First-principles data

With PET-OMAD-S (machine-learned potential), we obtain for ZnPb₂S₂Se [Cmc2₁] (-0.5% biaxial strain in the (001) plane) a volume of 27.6 Å³ per atom.